1. Y4AuAl3 (space group P4/mmm), neutral Y vacancy (14-fold site), 32-atom cell: r2SCAN mean outward displacement of first-shell atoms from the defect site -0.073 Å, maximum host-atom displacement Δr_max 0.814 Å
2. Ba3OS2 (space group P-3m1, no. 164), neutral O interstitial (O_i), periodic cell with 24 atoms: r2SCAN maximum host-atom displacement Δr_max 0.170 Å
3. Ti6SnGePt (space group P-6, no. 174): HSE06 formation energy from the elements -0.6 eV atom⁻¹
4. MoSSe (space group Pnnm, no. 58), free-standing 2D crystal, 1 ML: LDA VBM depth below vacuum 5.8 eV
5. Hf3ZrPd2 (space group P4mm, no. 99), neutral Zr antisite on the Hf site (Zr_Hf) (next to 9 Hf and 5 Pd), pure-element reservoirs, 24-atom supercell: LDA (remark: doubtful: it includes the strain energy of another functional's geometry) ΔEf 0.0 eV
6. VO2 (vanadium dioxide) (space group Pbca, no. 61): BEEF-vdW (remark: doubtful: it includes the strain energy of another functional's geometry) formation energy from the elements -2.4 eV atom⁻¹ [measured: VO2 (P21/c): formation enthalpy = -714.1 kJ/mol, or -2.467 eV/atom (298 K)]
7. TaNi2Cu (space group Pmmn, no. 59): r2SCAN average volume per atom 12 Å³ per atom
8. SrHfIr2Al (space group I-4m2, no. 119): LDA density of electronic states g(E) within roughly 0.4 eV on either side of the Fermi level 0.505 states/eV per atom
9. TiV3N (space group P4/mmm, no. 123): HISS average volume per atom 12 Å³ per atom
10. ScTiPd2 (space group P4/mmm, no. 123), neutral Ti antisite on the Sc site (Ti_Sc), pure-element reservoirs, 32-atom supercell: PET-MAD-S 1.6 (machine-learned potential) ΔEf 1.1 eV
11. SrCa4Mg, (110) slab, thickness t ≈ 8 Å (ordered-cell indices): PBEsol computed band gap 0.0 eV
12. V8Mo (space group I4/mmm, no. 139), (1 0 0) face, slab thickness = 13.4 Å: r²SCAN+SOC density of electronic states g(E) within roughly 0.2 eV on either side of the Fermi level 1.159 states/eV per atom
13. TiPdGe (space group P-62m, no. 189), Pb dopant on a Pd site (Pb_Pd), 1 of 9 replaced: r2SCAN lattice parameter a 6.706 Å, lattice constant c 3.724 Å, average of the 4 shortest interatomic distances from the doping site 2.821 Å, volumetric strain based on volume per atom 2.859 %
14. V2Ru (space group Cmcm, no. 63), (0 0 1) face, slab thickness = 8.4 Å: MACE-MPA-0 (machine-learned potential) specific surface energy 2.4 J m-2
15. Hf2Zr2TiN5 (space group I4mm, no. 107): r²SCAN+SOC (remark: doubtful: it includes the strain energy of another functional's geometry) formation energy from the elements -1.9 eV atom⁻¹
16. MgCu3Zn2 (space group P63/mmc, no. 194): PET-OMat-S (machine-learned potential) bulk modulus B0 88 GPa